First-principles data

[DFT-r2SCAN] tetragonal intermetallic YRhAl5 [P4/mmm]: interband contribution to ε2 at 0.5 eV = 29, interband contribution to ε2 at 0.75 eV = 24, interband contribution to ε2 at 1 eV = 16, interband contribution to ε2 at 1.25 eV = 17, interband contribution to ε2 at 1.5 eV = 20, interband contribution to ε2 at 2 eV = 22
[DFT-r2SCAN] CaCoIn4 [Pmma]: C44 = 45.8 GPa, C55 = 38.5 GPa, C66 = 45.5 GPa
[r²SCAN+U] orthorhombic Mn2Zn4K2Si4O15 [Imm2]: density-of-states mass of conduction electrons = 0.45 m_0, effective DOS Nc (T = 300 K) = 7.5e+18 cm⁻³, E(next same-spin CB) − E(lowest CB) = 1.70 eV, hole effective mass = 17 m_0, hole DOS mass mdh = 17 m_0, valence band effective density of states Nv at 300 K = 1.7e+21 cm⁻³
[DFT-r2SCAN] tetragonal intermetallic Y3HfGa12 [P4/mmm]: Ga 4p orbital occupancy per atom = 1.9, centroid of the occupied Ga 4p PDOS (EF = 0) = -3.50 eV